Computed values

Crystal  Space group  System  Theory  Remark  Result
Ca-doped, O-deficient tetragonal Hf$_{0.5}$Zr$_{0.5}$O$_{2}$ (P42/nmc) with Ca on 6.25% of cation sites and compensating vacancies on 3.12% of O sites  -  polar-phase (001) in-plane lattice, ε$_{∥}$ = -2%, this phase in its lowest-energy epitaxial orientation, single quasirandom Hf$_{15}$Zr$_{15}$Ca$_{2}$O$_{62}$ supercell  r2SCAN+rVV10  the tetragonal cell is distorted, and is tetragonal only on average  crystallographic density 8.034 g/cc; effective polar-mode frequency 262 1/cm
In-doped monoclinic ZrO$_{2}$ (P21/c) with In on 6.25% of cation sites and charge-compensating vacancies on 1.56% of O sites  -  polar-phase (111) in-plane lattice, ε$_{∥}$ = +2%, this phase in its lowest-energy epitaxial orientation, single quasirandom Zr$_{30}$In$_{2}$O$_{63}$ supercell  r2SCAN+rVV10  -  crystallographic density 6.051 g/cc; effective polar-mode frequency 337 1/cm
HfO$_{2}$ in space group Pca2₁ (No. 29)  -  film orientation (001), biaxial strain ε = -2%  r2SCAN+rVV10  -  crystallographic density 10.852 g/cc; effective polar-mode frequency 331 1/cm
Gd-doped, O-deficient tetragonal HfO$_{2}$ (P42/nmc) with Gd on 6.25% of cation sites and compensating vacancies on 1.56% of O sites  -  polar-phase (001) in-plane lattice, ε$_{∥}$ = +2%, this phase in its lowest-energy epitaxial orientation, single quasirandom Hf$_{30}$Gd$_{2}$O$_{63}$ supercell  r2SCAN+rVV10  the tetragonal cell is distorted, and is tetragonal only on average  crystallographic density 9.949 g/cc; effective polar-mode frequency 258 1/cm
Pca2₁ Hf$_{0.5}$Zr$_{0.5}$O$_{2}$ with 6.25% Gd on cation sites, compensated by vacancies on 1.56% of O sites  -  (001) film, +3% biaxial strain, one Hf$_{15}$Zr$_{15}$Gd$_{2}$O$_{63}$ SQS  r2SCAN+rVV10  -  crystallographic density 7.864 g/cc; effective polar-mode frequency 267 1/cm
Pd2Si  P-62m  randomly placed Si vacancies, 3.2 per 100 lattice sites, or 10% of the Si sites  PBEsol  many defects may have changed form on relaxing  volumetric mass density 9.65 g/cc; (V − V$_{perfect}$)/V$_{perfect}$ at equal number of lattice sites (uncertainty ≥ 0.5 pp) -1.5 %
AlN (wurtzite), Mg content 16.7% and Si content 16.7% of cation sites  -  (0001) film, 0% biaxial strain, one Al$_{32}$Mg$_{8}$Si$_{8}$N$_{48}$ SQS  r2SCAN+rVV10  -  crystallographic density 3.228 g/cc; effective polar phonon wavenumber perpendicular to c 654 1/cm; effective IR-active phonon frequency for E ∥ c 606 1/cm
wurtzite GaN with Mg on 16.7% of the cation sites and Nb on 8.33% of the cation sites  -  stress-free, one quasi-random Ga36Mg8Nb4N48 cell  r2SCAN+rVV10  -  crystallographic density 5.510 g/cc; effective polar phonon wavenumber perpendicular to c 532 1/cm; effective IR-active phonon frequency for E ∥ c 502 1/cm
m-phase HfO$_{2}$ (P21/c) with a silicon content of 6.25% of all cations  -  polar-phase (111) in-plane lattice, ε$_{∥}$ = -3%, this phase in its lowest-energy epitaxial orientation, single quasirandom Hf$_{30}$Si$_{2}$O$_{64}$ supercell  r2SCAN+rVV10  the monoclinic phase is strongly distorted  crystallographic density 9.974 g/cc; effective polar-mode frequency 320 1/cm
w-Al$_{0.75}$Sc$_{0.25}$N:(Si,C) with Si substituting 4.17% of cations and C substituting 4.17% of anions  -  fully relaxed Al$_{34}$Sc$_{12}$Si$_{2}$C$_{2}$N$_{46}$ supercell, one special quasi-random structure  r2SCAN+rVV10  -  crystallographic density 3.366 g/cc; effective polar phonon wavenumber perpendicular to c 628 1/cm; effective IR-active phonon frequency for E ∥ c 513 1/cm
TaN (tantalum mononitride)  P-6m2  randomly placed N vacancies, 12% of N sites, equivalent to 5.9 per 100 total lattice sites  PBEsol  -  volumetric mass density 15.2 g/cc; (V − V$_{perfect}$)/V$_{perfect}$ at equal number of lattice sites (uncertainty ≥ 0.5 pp) -0.3 %
solid Ru(C10H14)(C10H8) (C10H14 has SMILES CC1=CCC2C=CCC1C2, C10H8 has SMILES c1ccc2ccccc2c1)  -  crystal of discrete molecules packed in P21/c, 4 f.u. in the primitive cell  rev-vdW-DF2  -  dens. 1.673 g/cc; unique-axis cell parameter 10.343 Å
wurtzite-type Al$_{0.75}$Sc$_{0.25}$N containing Hf at 6.25% of cation sites and charge-balancing cation vacancies at 2.08% of cation sites  -  fully relaxed Al$_{32}$Sc$_{12}$Hf$_{3}$N$_{48}$ supercell, one special quasi-random structure  r2SCAN+rVV10  -  crystallographic density 3.952 g/cc; effective polar phonon wavenumber perpendicular to c 611 1/cm; effective IR-active phonon frequency for E ∥ c 449 1/cm
indium-doped wurtzite AlN (33.3% of cation sites)  -  (0001) film, -1% biaxial strain, one Al$_{32}$In$_{16}$N$_{48}$ SQS  r2SCAN+rVV10  -  crystallographic density 4.976 g/cc; effective polar phonon wavenumber perpendicular to c 600 1/cm; effective IR-active phonon frequency for E ∥ c 561 1/cm
m-phase ZrO$_{2}$ (P21/c) with a germanium content of 18.8% of all cations  -  fully relaxed Zr$_{26}$Ge$_{6}$O$_{64}$ supercell, one special quasi-random structure  r2SCAN+rVV10  the monoclinic phase is strongly distorted  crystallographic density 5.805 g/cc; effective polar-mode frequency 335 1/cm
solid Ga(CH2SiMe3)3 (CH2SiMe3 has SMILES C[Si](C)(C)[CH2-])  -  molecular crystal, sp. gr. P-1, Z(primitive) = 2, assumed isotypic with the In analogue  rev-vdW-DF2  -  dens. 1.206 g/cc
N-doped monoclinic HfO$_{2}$ (P21/c) with N on 3.12% of anion sites and charge-compensating vacancies on 1.56% of O sites  -  σ = 0, Hf$_{32}$O$_{61}$N$_{2}$ supercell  r2SCAN+rVV10  -  crystallographic density 10.143 g/cc; effective polar-mode frequency 348 1/cm
monoclinic (P21/c) ZrO$_{2}$ with La on 6.25% and Ti on 3.12% of cation sites and compensating vacancies on 1.56% of O sites  -  fully relaxed Zr$_{29}$La$_{2}$TiO$_{63}$ supercell, one special quasi-random structure  r2SCAN+rVV10  -  crystallographic density 5.801 g/cc; effective polar-mode frequency 332 1/cm
solid Si3O3Cl6 (SMILES Cl[Si]1(Cl)O[Si](Cl)(Cl)O[Si](Cl)(Cl)O1)  -  crystal of discrete molecules packed in P-1, 2 f.u. in the primitive cell  rev-vdW-DF2  -  dens. 2.037 g/cc; lowest optic mode frequency at the Brillouin-zone centre 30 1/cm
solid Hf(C8H8F3)2Cl2 (C8H8F3 has SMILES FC(F)(F)CC[c-]1cccc1)  -  molecular crystal, sp. gr. C2/c, Z(primitive) = 2, assumed isotypic with the Zr analogue  rev-vdW-DF2  -  dens. 2.177 g/cc; unique-axis cell parameter 6.589 Å
monoclinic (P21/c) ZrO2 with N on 1.56% of the anion sites and F on 1.56% of the anion sites  -  σ = 0, Zr$_{32}$O$_{62}$NF supercell  r2SCAN+rVV10  -  crystallographic density 5.820 g/cc; effective polar-mode frequency 351 1/cm
Sc-doped, O-deficient tetragonal ZrO$_{2}$ (P42/nmc) with Sc on 6.25% of cation sites and compensating vacancies on 1.56% of O sites  -  polar-phase (001) in-plane lattice, ε$_{∥}$ = 0%, this phase in its lowest-energy epitaxial orientation, single quasirandom Zr$_{30}$Sc$_{2}$O$_{63}$ supercell  r2SCAN+rVV10  -  crystallographic density 5.895 g/cc; effective polar-mode frequency 206 1/cm
monoclinic P21/c Hf$_{0.5}$Zr$_{0.5}$O$_{2}$ co-doped with Al (12.5%) and Ta (12.5%) on the cation sublattice  -  fully relaxed Hf$_{12}$Zr$_{12}$Al$_{4}$Ta$_{4}$O$_{64}$ supercell, one special quasi-random structure  r2SCAN+rVV10  -  crystallographic density 7.869 g/cc; effective polar-mode frequency 342 1/cm
Pca2₁ ZrO$_{2}$ with 3.12% Pb on cation sites, compensated by vacancies on 1.56% of O sites  -  fully relaxed Zr$_{31}$PbO$_{63}$ supercell, one special quasi-random structure  r2SCAN+rVV10  -  crystallographic density 6.156 g/cc; effective polar-mode frequency 301 1/cm